crystal  symmetry  method  remark  result
W2Mo2S5Te3  P3m1  rVV10  -  Hill shear modulus 34.40 GPa; Young's modulus (Voigt–Reuss–Hill average) 84.82 GPa; elastic modulus C11 173.9 GPa; elastic modulus C12 38.80 GPa; elastic modulus C13 14.93 GPa; elastic modulus C33 60.25 GPa
SnCdPb2S4  Cmmm  PET-MAD-S 1.6 (machine-learned potential)  -  Hill shear modulus 27.03 GPa; Young's modulus (Voigt–Reuss–Hill average) 70.43 GPa; ν_VRH 0.303; longitudinal wave speed c_L in a polycrystal 3.835 km s⁻¹; v_t (polycrystal) 2.040 km s⁻¹; Debye characteristic temperature from elastic data 232.9 K
AgAuNi2Sb4  P2/m  PET-OMat-S (machine-learned potential)  -  Hill shear modulus 28.81 GPa; Young's modulus (Voigt–Reuss–Hill average) 77.92 GPa; ν_VRH 0.352; longitudinal wave speed c_L in a polycrystal 3.741 km s⁻¹; v_t (polycrystal) 1.787 km s⁻¹; Debye characteristic temperature from elastic data 217.2 K
Ca3Al3Si2TaO14  P321  MACE-MPA-0 (machine-learned potential)  -  Hill shear modulus 43.17 GPa; Young's modulus (Voigt–Reuss–Hill average) 113.3 GPa; elastic modulus C11 142.7 GPa; elastic modulus C12 66.78 GPa; elastic modulus C13 71.20 GPa; elastic modulus C33 219.3 GPa
MoW5Nb4  P4/mmm  PET-OMat-S (machine-learned potential)  -  Hill shear modulus 73.94 GPa; Young's modulus (Voigt–Reuss–Hill average) 200.9 GPa; elastic modulus C11 373.2 GPa; elastic modulus C12 170.8 GPa; elastic modulus C13 169.2 GPa; elastic modulus C33 366.0 GPa
MgZn3S2Se2  Cmm2  MACE-MPA-0 (machine-learned potential)  -  Hill shear modulus 25.59 GPa; Young's modulus (Voigt–Reuss–Hill average) 67.07 GPa; ν_VRH 0.311; longitudinal wave speed c_L in a polycrystal 4.800 km s⁻¹; v_t (polycrystal) 2.516 km s⁻¹; Debye characteristic temperature from elastic data 295.8 K
SnIrHfLi  F-43m  PET-OMat-S (machine-learned potential)  -  Hill shear modulus 73.45 GPa; Young's modulus (Voigt–Reuss–Hill average) 188.4 GPa; elastic modulus C11 207.2 GPa; elastic modulus C12 112.8 GPa; elastic modulus C44 98.85 GPa; ν_VRH 0.282
Ru5Ge  Cmmm  PET-OMat-S (machine-learned potential)  -  Hill shear modulus 83.03 GPa; Young's modulus (Voigt–Reuss–Hill average) 223.6 GPa; ν_VRH 0.347; longitudinal wave speed c_L in a polycrystal 5.576 km s⁻¹; v_t (polycrystal) 2.702 km s⁻¹; Debye characteristic temperature from elastic data 374.5 K
Hf6C  P-31m  PET-OMAD-S (machine-learned potential)  -  Hill shear modulus 57.15 GPa; Young's modulus (Voigt–Reuss–Hill average) 145.5 GPa; elastic modulus C11 181.7 GPa; elastic modulus C12 69.27 GPa; elastic modulus C13 66.22 GPa; elastic modulus C33 195.5 GPa
Mn2SeTe  P3m1  HISS  not the ground state  Hill shear modulus 14.53 GPa; Young's modulus (Voigt–Reuss–Hill average) 39.52 GPa; elastic modulus C11 67.71 GPa; elastic modulus C12 38.83 GPa; elastic modulus C13 34.60 GPa; elastic modulus C33 72.70 GPa
Co2HfP2  I4/mmm  MACE-MPA-0 (machine-learned potential)  -  Hill shear modulus 82.08 GPa; Young's modulus (Voigt–Reuss–Hill average) 217.8 GPa; elastic modulus C11 345.2 GPa; elastic modulus C12 108.6 GPa; elastic modulus C13 158.8 GPa; elastic modulus C33 347.7 GPa
AgGaTe2  P-4m2  vdW-DF3-opt2  -  Hill shear modulus 13.92 GPa; Young's modulus (Voigt–Reuss–Hill average) 37.87 GPa; elastic modulus C11 63.58 GPa; elastic modulus C12 29.81 GPa; elastic modulus C13 39.64 GPa; elastic modulus C33 61.44 GPa